Simulation summary

V2O5 (Pnma); r2SCAN+rVV10; electron effective mass m* 3.80 m₀
Cl₁₁N₃P₄ (R3, #146); HSE06; theoretical E_g 4.28 eV